Formula	System	Functional	Remark	Result
the gas-phase ligand exchange NiCp(NO) + AlH3 → NiH(NO) + AlH2Cp	-	PBE0-D3(BJ)//ωB97X-D3(BJ)	not checked against measurements; spin-contaminated	transition-state enthalpy at 298 K (relative to the separated reactants, singlet path, step 1 of 2) -20.4 kJ/mol
gas-phase silylation Ir(cod)Cp + SiH4 → Ir(SiH3)(cod) + CpH	cod: 1,5-cyclooctadiene	r2SCAN-D4//ωB97X-D3(BJ)	not checked against measurements; a lower saddle may exist	transition-state enthalpy at 298 K (relative to the separated reactants, singlet path, step 2 of 2) 102.7 kJ/mol
gas-phase silylation Rh(acac)(cod) + SiH2Cl2 → Rh(SiHCl2)(cod) + Hacac	Hacac: acetylacetone (enol), acac: acetylacetonate, cod: 1,5-cyclooctadiene	PW6B95-D3(BJ)//ωB97X-D3(BJ)	not checked against measurements	transition-state enthalpy at 298 K (relative to the separated reactants, singlet path, step 1 of 2) 8.0 kJ/mol